First-principles data

When the (101) surface of Ra2TeH2 (space group I4/mmm) (8.5 Å film) is calculated with HSEsol, the calculated band gap is 2.46 eV.
We ran GGA-PBEsol on the (110) surface of SrMoF6 (space group I4/m) (4.3 Å film) and found that its calculated band gap is 0.00 eV.
We ran r2SCAN+rVV10 on SnPd₆Mg₅(001) (space group P2/m, no. 10) (t_film = 6.6 Å) and found that its calculated band gap is 0.00 eV.
When a (001) slab of PdNb₈ (~14 Å slab cut parallel to {110} of the cubic parent structure, with Ta occupying the outermost Nb sites) is calculated with MS-B86bl, the calculated band gap is 0.00 eV.
We ran r²SCAN on MoTaO₄(100) (space group Cmmm, no. 65) (t_film = 3.5 Å) and found that its calculated band gap is 0.00 eV.
We ran HSE on Hg₂Cd₃S₂Te₃(112̄0) (space group R3m, no. 160) (t_film = 8.8 Å) and found that its calculated band gap is 1.82 eV.
When Zr₂S₃(010) (space group C2/m, no. 12) (t_film = 5.4 Å) is calculated with GGA-PBEsol, the calculated band gap is 0.00 eV.
We ran HSE12+SOC on SnAlZn₂Ba(100) (space group I4mm, no. 107) (t_film = 11.5 Å) and found that its calculated band gap is 0.00 eV.
When MoWNb₂C₄(112̄0) (space group P3m1, no. 156) (t_film = 4.4 Å) is calculated with HISS, the calculated band gap is 0.00 eV.
When Nb₂PdTe₄Se₂ (space group Cm, no. 8) is calculated with rVV10, the calculated band gap is 0.00 eV.
When ZnMg₂SSe₂ (space group Cmc2₁, no. 36) is calculated with HSE, the calculated band gap is 3.49 eV.
When Bi₂Co₂TaSc (space group Pmn2₁, no. 31) is calculated with HSE, the calculated band gap is 1.06 eV.